HSE06 ΔSCF on r2SCAN+rVV10 geometries run on hydroxylated wurtzite ZnO(0001), with 5.6 bridging OH per nm², F atom (bonded to B, and to Zn of the surface; one of 2 alike) of intact adsorbed BF3, coverage 0.92 per nm² (remark: not checked against measurements; the slab has an unscreened polarization field; a bond of the surface opens) finished: F 1s core-level shift (CLS) from the line of F bound to B in gas-phase BF₃ = -5.53 eV
HSE06 ΔSCF on r2SCAN+rVV10 geometries run on hydroxylated monoclinic HfO₂ (1̄11) facet with 2.3 terminal OH and 2.3 μ-OH groups per nm², F atom (bonded to S; 2.6 Å above the adsorbate-free surface's top heavy atom) of intact adsorbed SF4, at a coverage of 0.76/nm² (remark: not checked against measurements; partly dissociated, with a bond stretched by over 18%; at best metastable, as a reacted form is lower) finished: F 1s CLS (ref. F bonded to S in SF₄ gas, heavy-neighbour distance 1.56 Å) = -2.63 eV
r2SCAN ΔSCF on r2SCAN+rVV10 geometries run on a-SiO₂ (4.1 OH/nm²), F atom (in F2Ge; bonded to Ge; one of 2 alike) of the adsorbed product of the step O-H* + O-GeF3* → (O)2GeF2* + HF (earlier: GeF4 binds at O-H and loses F as HF), at a coverage of 0.69/nm² (remark: not checked against measurements; one small patch, and a learned potential made the glass; the surface is metastable, as it has a lower form; the product may have lower forms) finished: F 1s core-level shift (CLS) from the line of F bound to Ge in gas-phase GeF₄ = -1.09 eV, initial-state component of the F 1s binding energy shift with respect to F bound to Ge in gaseous GeF₄ = -0.21 eV, F 1s BE shift due to final-state effects, referenced to F bound to Ge in GeF₄ vapor = -0.88 eV
r2SCAN ΔSCF on r2SCAN+rVV10 geometries run on β-Si3N4(0001) with 6.0 OH and 6.0 NH per nm², F atom (bonded to B) of intact adsorbed BF3, coverage 0.67 per nm² (remark: not checked against measurements; the surface is metastable, as it has a lower form; a bond of the surface opens) finished: F 1s core-level shift (CLS) from the line of F bound to B in gas-phase BF₃ = -4.03 eV, initial-state component of the F 1s binding energy shift with respect to F bound to B in gaseous BF₃ = -2.66 eV, F 1s BE shift due to final-state effects, referenced to F bound to B in BF₃ vapor = -1.37 eV